DFT results

* Cu₂C₃S₃ (P1̄), copper-site ruthenium (Ru_Cu) (site 1 of 3), 1 in 8: HSE06 DOS spin polarization near EF 60.56 %, net spin magnetic moment per cell 0.991 Bohr magnetons, maximum site-projected spin moment 1.211 Bohr magnetons